Calculated properties

BaSiP2O8 (C2/m), (001) biaxial strain, ε_∥ = -2.4%, ε_⊥ = 0; PBEsol; average electron effective mass: 0.52 mₑ